crystal & space group & case & functional & result & expt. \\
\hline
tetragonal As4Ba8H2O & I4/mmm, #139 & - & SevenNet-0 (machine-learned potential) & volume per atom 32 Å3/atom & - \\
zinc-blende gallium phosphide & - & - & GFN1-xTB (tight binding) & Vickers hardness predicted by an empirical model 5.913 GPa; speed of sound (longitudinal, polycrystalline) 5.708 km s⁻¹; shear sound speed (polycrystalline) 3.248 km s⁻¹; θD from elastic constants 380.6 K & Vickers hardness 940 kgf/mm² (sphalerite, 50 g load, square pyramid), longitudinal speed of sound 6.32 km/s (298 K), transverse speed of sound 3.75 km/s, Debye temperature 450 K (zincblende, 0 K) \\
tetragonal BST50 & P4/mmm, #123 & -0.8% uniaxial strain parallel to [001] & SCAN & theoretical Eg 2.1 eV & Ba0.5Sr0.5TiO3 (alloy, Pm-3m): optical gap 3.05 eV (film, spin-coated at 5500 rpm on Si(100), annealed 850 C, reflectance Tauc plot) \\
CdPb2Te3 & C2 & - & GGA-PBEsol & effective mass of electrons 0.21 m0 & - \\
SSeZr & - & atomically thin sheet, strained +1% along both in-plane axes & GGA-PBEsol & effective mass of electrons 0.43 m0 & - \\
orthorhombic tungsten molybdenum selenide W2MoSe9 & Cmmm, #65 & - & PET-OMAD-S (machine-learned potential) & bulk modulus 61 GPa & - \\
monoclinic S4Sn3Te4Ti & C2/m, #12 & - & LAK & theoretical Eg 0.0 eV & - \\
tetragonal lithium copper indium selenide LiCuIn2Se4 & I-4, #82 & -1% biaxial strain parallel to (001) & GGA-PBEsol & volume per atom 25 Å3/atom & - \\
monoclinic AsNbPTa & Cm, #8 & +1.2% uniaxial strain parallel to [010] & r2SCAN meta-GGA & a-axis lattice constant 12.03 Å; unit-cell edge length b 3.433 Å; lattice parameter c 10.11 Å; density ρ 9.443 g cm⁻³; average nearest-neighbor distance 2.559 Å; shortest center-to-vertex distance in the P coordination polyhedron 2.518 Å & - \\
tetragonal Mn-Fe-Ni compound MnFe2Ni9 & P4/mmm, #123 & +2.25% biaxial strain parallel to (001) & MACE-MPA-0 (machine-learned potential) & strain energy 8.834 meV atom⁻¹; average in-plane normal stress (+ tensile, − compressive) 5.241 GPa & - \\
orthorhombic lead zirconium sulfide PbZrS3 & Pnma, #62 & -2.4% biaxial strain parallel to (010) & GGA-PBE & harmonic average of the effective mass of holes over crystal directions 0.857 m0; strain energy 5.335 meV atom⁻¹; average in-plane normal stress (+ tensile, − compressive) -1.421 GPa & - \\
orthorhombic lithium copper oxide LiCu3O8 & Amm2, #38 & - & MACE-MPA-0 (machine-learned potential) & lowest zone-centre optic mode frequency (negative when imaginary) -31.14 cm-1 & - \\